1. α-cristobalite SiO2(101) with 4.9 single silanols per nm², reaction O-H* + MoOCl4 → O-MoCl4(OH)*, 1.63 nm² cell, gas at 10 Pa: transition-state theory on optB88-vdW//r2SCAN+rVV10 (remark: r2SCAN+rVV10 missed its lab check on sticking probabilities; a higher saddle may lie on the way; with estimated vibrations) log10(k/s⁻¹) from the adsorbed state at 250 °C 8.1